formula  space group  case  functional  net spin moment [μB/atom]
Fe3 V1 Zr2  R-3m  P = 8 GPa  PBEsol  0.25